[BLYP] Fe2CoNi (space group P4/mmm), (110) surface, 8.1 Å film (remark: doubtful: the cells may differ in a second way, such as a distortion that only some of them made, so their differences needn't come from the stated change): density of states within about 0.2 eV of the Fermi level = 0.815 states/eV per atom, spin polarisation near the Fermi level = -59.53 %, largest spin moment on one atom = 2.910 μB
[r2SCAN+rVV10] PRu2(1 1 1) slab (space group #225), t_film = 15.8 Å: density of states within about 0.2 eV of the Fermi level = 1.167 states/eV per atom
[PBEsol] MoN3W2(11-20) slab (space group #187), t_film = 8.5 Å: density of states within about 0.2 eV of the Fermi level = 0.530 states/eV per atom
[PBE+rVV10L] Nb3Mo4 (space group C2/m), (001) surface, 7.1 Å film: density of states within about 0.2 eV of the Fermi level = 1.050 states/eV per atom
[PBEsol] Ti(0001) slab (space group #191), t_film = 10.4 Å: density of states within about 0.2 eV of the Fermi level = 1.397 states/eV per atom
[PBEsol] CNb2, (10-10)-oriented film, about 8 Å thick, with vanadium in place of the outermost niobium: density of states within about 0.2 eV of the Fermi level = 0.820 states/eV per atom, spin polarisation near the Fermi level = 14.68 %, largest spin moment on one atom = 1.075 μB
[optB88-vdW] MoS2Te2W (space group #6), freestanding sheet, 2 layers thick: density of states within about 0.2 eV of the Fermi level = 0.250 states/eV per atom
[PBEsol] Mo3N2W(1 0 0) slab (space group #44), t_film = 6.3 Å (remark: doubtful): density of states within about 0.2 eV of the Fermi level = 0.668 states/eV per atom
[PBEsol] Al4CuZn(1 0 0) slab (space group #97), t_film = 12.2 Å: density of states within about 0.2 eV of the Fermi level = 0.391 states/eV per atom
[PBE] MoNi, (110) film, about 11 Å thick ({100} on the underlying cubic axes), with Pt for the outermost Ni: density of states within about 0.2 eV of the Fermi level = 1.037 states/eV per atom
[vdW-DF2] B20 NiSi (space group #198): density of states within about 0.2 eV of the Fermi level = 0.322 states/eV per atom
[PW91] Ru2TaTi(1 1 0) slab (space group #123), t_film = 8.7 Å (remark: doubtful): density of states within about 0.2 eV of the Fermi level = 0.721 states/eV per atom
[PBEsol] HfZr(10-10) slab (space group #166), t_film = 6.4 Å: density of states within about 0.2 eV of the Fermi level = 1.358 states/eV per atom
[r²SCAN] NbTa2O6 (space group P-3m1): density of states within about 0.2 eV of the Fermi level = 0.565 states/eV per atom
[PBEsol] Ba2CuO3, (001)-oriented film, film thickness ~13 Å, plane indexed on the ordered lattice, Ca replacing the outermost Ba atoms (remark: doubtful): density of states within about 0.2 eV of the Fermi level = 0.111 states/eV per atom
[PBEsol] NbS4V(1 0 0) slab (space group #65), t_film = 4.1 Å: density of states within about 0.2 eV of the Fermi level = 0.876 states/eV per atom